First-principles data

At the a learned potential, which relaxed it where DFT didn't level, LiSb (P4/mmm) shows a MLIP-optimized volume of 21.02 Å³ per atom, a formation energy after relaxation with a machine-learned potential only of -0.454 eV/atom and an E_hull (ML potential only, no DFT relaxation) of 46 meV per atom.
At the a learned potential, which relaxed it where DFT didn't level, CTc₃ (P6₃/mmc) shows a MLIP-optimized volume of 12.09 Å³ per atom, a formation energy after relaxation with a machine-learned potential only of 0.109 eV/atom and an E_hull (ML potential only, no DFT relaxation) of 170 meV per atom.
At the a learned potential, which relaxed it where DFT didn't level, KRh2PbBi (P4/nmm) shows a MLIP-optimized volume of 24.78 Å³ per atom, a formation energy after relaxation with a machine-learned potential only of -0.125 eV/atom and an E_hull (ML potential only, no DFT relaxation) of 95 meV per atom.
At the a learned potential, which relaxed it where DFT didn't level, CaCu₄Y₅ (P4/mmm) shows a MLIP-optimized volume of 23.80 Å³ per atom, a formation energy after relaxation with a machine-learned potential only of -0.143 eV/atom and an E_hull (ML potential only, no DFT relaxation) of 50 meV per atom.
According to a learned potential, which relaxed it where DFT didn't, YTe2I (Cmcm) has a MLIP-optimized volume of 31.18 Å³ per atom, a formation energy after relaxation with a machine-learned potential only of -1.035 eV/atom and an E_hull (ML potential only, no DFT relaxation) of 239 meV per atom.
At the a learned potential, which relaxed it where DFT didn't level, LaNiSr₂ (Cmcm) shows a MLIP-optimized volume of 37.31 Å³ per atom, a formation energy after relaxation with a machine-learned potential only of -0.109 eV/atom and an E_hull (ML potential only, no DFT relaxation) of 39 meV per atom.
At the a learned potential, which relaxed it where DFT didn't level, Cd₆H₃Li₃Rh₄ (I4/mmm) shows a MLIP-optimized volume of 13.90 Å³ per atom, a formation energy after relaxation with a machine-learned potential only of -0.211 eV/atom and an E_hull (ML potential only, no DFT relaxation) of 95 meV per atom.
According to a learned potential, which relaxed it where DFT didn't, BiLaO₂Te₄ (Amm2) has a MLIP-optimized volume of 25.64 Å³ per atom, a formation energy after relaxation with a machine-learned potential only of -1.198 eV/atom and an E_hull (ML potential only, no DFT relaxation) of 183 meV per atom.